First-principles data

1. Zr5Ti5Ge6 [Amm2], neutral Zr vacancy (next to 5 Ge, 5 Ti and 5 Zr), 32-atom cell, from the pure elements: r2SCAN+SOC (remark: doubtful: it includes the strain energy of another functional's geometry) E_f 3.48 eV
2. Mg3Y2Co2 [Cmmm], (100) surface, 7.4 Å film: HISS work function φ 3.35 eV
3. YMnRuC2 [I-4m2], Mo substituting for Ru, 1 in 5: DFT (LDA) (remark: doubtful: it includes the strain energy of another functional's geometry) energy of substitution 0.60 eV
4. K3N [P63/mcm], O substituting for N, 1 in 6: DFT-PBEsol energy of substitution -4.95 eV